product complex for the gas-phase ligand-exchange reaction NiHCl + AlH3 → NiH2 + AlH2Cl, triplet multiplicity; PW6B95-D3(BJ)//ωB97X-D3(BJ) (remark: not checked against measurements); relative enthalpy at 298 K (vs. separated reactants) -170.8 kJ/mol
an intermediate of the gas-phase ligand exchange Cu(acac)2 + Al(C2H5)3 → Cu(C2H5)(acac) + Al(C2H5)2(acac), doublet, with both the old and the new bonds; acac: acetylacetonate; r2SCAN-D4//ωB97X-D3(BJ) (remark: not checked against measurements); relative enthalpy at 298 K (vs. separated reactants) -93.2 kJ/mol
the reactant complex of the gas-phase protolysis SiH(CH3)(OH)2 + H2O → SiH(OH)3 + CH4, singlet; PW6B95-D3(BJ)//ωB97X-D3(BJ) (remark: not checked against measurements); relative enthalpy at 298 K (vs. separated reactants) -24.2 kJ/mol
pre-reactive complex for gas-phase ligand exchange between MoH2Cl3 and AlH3 to form MoH3Cl2 and AlH2Cl, calculated as a doublet; PBE0-D3(BJ)//ωB97X-D3(BJ) (remark: not checked against measurements); relative enthalpy at 298 K (vs. separated reactants) -92.9 kJ/mol
pre-reactive complex for gas-phase ligand exchange between HfHCl3 and BH3 to form HfH2Cl2 and BH2Cl, spin singlet; PBE0-D3(BJ)//ωB97X-D3(BJ) (remark: not checked against measurements); relative enthalpy at 298 K (vs. separated reactants) -226.9 kJ/mol
pre-reactive complex for gas-phase ligand exchange between In(CH3)3 and SiCl(CH3)3 to form In(CH3)2Cl and Si(CH3)4, spin singlet; PBE0-D3(BJ)//ωB97X-D3(BJ) (remark: not checked against measurements); relative enthalpy at 298 K (vs. separated reactants) -27.8 kJ/mol
pre-reactive complex for the protonolysis reaction TaClF4 + HCl → TaCl2F3 + HF in the gas phase, spin singlet; r2SCAN-D4//ωB97X-D3(BJ) (remark: not checked against measurements); relative enthalpy at 298 K (vs. separated reactants) -28.0 kJ/mol
reactant complex of the gas-phase abstraction Cu(hfac)(vtms) + CH3 → Cu(Si(CH2)(CH3)2(CHCH2))(hfac) + CH4, doublet; hfac: hexafluoroacetylacetonate, vtms: vinyltrimethylsilane, SiC5H12; PW6B95-D3(BJ)//ωB97X-D3(BJ) (remark: not checked against measurements); relative enthalpy at 298 K (vs. separated reactants) -29.4 kJ/mol